Computed values

Compound; Symmetry; Case; Functional; Remark; net spin moment [μB/atom]; expt.
TlVSi2O6; C2/c, no. 15; -; r2SCAN; -; 0.20; -
PdAgCoIn; P3m1, no. 156; -; optB86b-vdW; -; 0.33; -
BaMn2Sb2; I4/mmm, no. 139; -; HSE06; -; 0.00; -
VSeTe; P-6m2, no. 187; ε_biax = -3.6% in the (0001) plane; PBEsol; -; 0.26; -
TaVSn2S6TeSe; P3m1, no. 156; (0001) plane strained biaxially by +2.4%, remaining dimensions unchanged; HSEsol; -; 0.13; -
MoCrSi2S2; P2/m, no. 10; -; PBE; not the ground state; 0.18; -
Ag6Mn2O7; P2/c, no. 13; -; PBE+U; -; 0.40; -
K2Fe2Ta4O13; C2/m, no. 12; -; PBE+U; -; 0.38; -
FeRh2Pd; P4mm, no. 99; at the lattice parameters of FeCo2Pd; PBE; -; 0.61; -
iron arsenide (FeAs); P63/mmc, no. 194; P63/mmc starting geometry; AM05; -; 0.46; -
Cu4AlVO6; F222, no. 22; -; LDA; -; 0.03; -
IrCo2Ni; P3m1; -0.5% uniaxial strain along [1-100]; PBE; -; 1.07; -
L12 Ni3Pt; -; -; PBEsol; doubtful; 0.55; "saturation moment per atom 0.38 μB (Cu3Au type (L1_2), ordered, annealed, ordered; extrapolated to 0 K)"
Ba3NiSi2O8; C2/c, no. 15; -; r2SCAN; -; 0.14; -
CrSn2; Fddd; -; PBEsol; not the ground state; 0.50; -
CoMnAs2; Pmn21, no. 31; P = 12 GPa; PBE; -; 0.23; -